First-principles data

formula & symmetry & system & method & remark & surface energy per unit area [J/m²] \\
\hline
Rb2PdH4 & P42/mnm & (100) surface, 8.7 Å film & r2SCAN & - & 0.21 \\
Cu2Al & Cmcm & (001) surface, 8.5 Å film & r2SCAN & - & 1.31 \\
palladium monosulfide (101) surface & P4$_2$/mmc, #131 & film thickness 6.0 Å & PBEsol & - & 0.65 \\
Rh$_8$Pd (100) surface & I4/mmm, #139 & film thickness 8.0 Å & r2SCAN & - & 2.61 \\
Pt$_3$In (100) surface & I4/mmm, #139 & film thickness 4.1 Å & LDA & - & 2.03 \\
LaCoAl (100) surface & Pbcm, #57 & film thickness 16.7 Å & r2SCAN & - & 0.69 \\
PtAu4Ag & Cmc21 & (010) surface, 7.4 Å film & PBEsol & doubtful: the cells may differ in a second way, such as a distortion that only some of them made, so their differences needn't come from the stated change & 1.16 \\
NaVF4 & P21/c & (001) surface, 3.7 Å film & PBEsol & - & 0.40 \\
Sc$_3$SiSe (100) surface & P2$_1$/m, #11 & film thickness 14.9 Å & HSE06 & doubtful: it includes the strain energy of another functional's geometry & 0.80 \\
NaAcPo2 & R-3m & (11-20) surface, 12.0 Å film & PBEsol & - & 0.56 \\
Ba$_3$SiI$_2$ (010) surface & Fddd, #70 & film thickness 3.5 Å & r2SCAN+rVV10+SOC & doubtful: it includes the strain energy of another functional's geometry & 0.40 \\
Mg$_2$La$_3$Pt$_2$AuIn (010) surface & Amm2, #38 & film thickness 19.7 Å & AM05 & doubtful: it includes the strain energy of another functional's geometry & 1.33 \\
KCN & Cc & (010) surface, 10.9 Å film & LDA & doubtful: it includes the strain energy of another functional's geometry & 0.28 \\
Fr$_2$Tl$_3$I$_5$ (010) surface & C2/m, #12 & film thickness 7.6 Å & r2SCAN+D3(BJ)-ATM & - & 0.19 \\
CaTl3 & Pm-3m & (111) surface, 16.5 Å film & PBEsol & - & 0.49 \\
MgScZn3 & Cmcm & (001) surface, 6.5 Å film & r2SCAN & - & 1.37 \\
ordered In$_{0.5}$Ga$_{0.5}$P$_{0.5}$Sb$_{0.5}$ (100) surface & Pmm2, #25 & film thickness 10.5 Å & rev-vdW-DF2 & doubtful: it includes the strain energy of another functional's geometry & 0.46 \\
Pd2Au8Ag & C2/m & (001) surface, 12.3 Å film & HISS & doubtful: it includes the strain energy of another functional's geometry & 1.26 \\
YRhAu$_2$ (100) surface & I4/mmm, #139 & film thickness 6.0 Å & LDA & - & 2.01 \\
PtIn5 & I4/mcm & (100) surface, 3.5 Å film & PET-MAD-S 1.6 (machine-learned potential) & - & 0.66 \\
PdRhSe3 & R-3 & (10-10) surface, 5.5 Å film & r2SCAN & - & 0.75 \\
ScPd$_5$Ag$_2$ (100) surface & I4/mmm, #139 & film thickness 6.0 Å & r2SCAN+D3(BJ) & - & 1.96 \\
SrRh$_2$As$_2$ (001) surface & P2$_1$/c, #14 & film thickness 4.2 Å & HSE06 & doubtful: it includes the strain energy of another functional's geometry & 0.96 \\
ordered In$_{0.25}$Al$_{0.75}$P$_{0.5}$As$_{0.5}$ (010) surface & Cm, #8 & film thickness 4.0 Å & HSE06 & - & 0.65 \\
Y3IrAu2In3 & P-62m & (10-10) surface, 6.6 Å film & LDA (VWN) & doubtful: it includes the strain energy of another functional's geometry & 1.46 \\
La$_3$NiSn (10$\bar{1}$0) surface & P6$_3$/mmc, #194 & film thickness 6.4 Å & HSE06 & doubtful: it includes the strain energy of another functional's geometry & 0.62 \\
Sc4Ag2InAl & R-3m & (10-10) surface, 7.0 Å film & PET-OMat-S (machine-learned potential) & - & 1.23 \\
Y6CuSe3S2 & C2/m & (010) surface, 11.9 Å film & r2SCAN & - & 1.00 \\
Sc$_2$GeTe$_4$ (100) surface & I$\bar{4}$m2, #119 & film thickness 8.7 Å & PBEsol & - & 0.36 \\
Nb$_4$SnSe$_8$ (001) surface & F$\bar{4}$3m, #216 & film thickness 10.5 Å & HSE06 & doubtful: it includes the strain energy of another functional's geometry & 0.10 \\
samarium oxysulfide (10$\bar{1}$1) surface & P$\bar{3}$m1, #164 & film thickness 8.9 Å & PET-OMat-S (machine-learned potential) & - & 1.37 \\
Ba$_2$SbSnP (010) surface & P2$_1$/m, #11 & film thickness 6.9 Å & PBEsol & - & 0.46 \\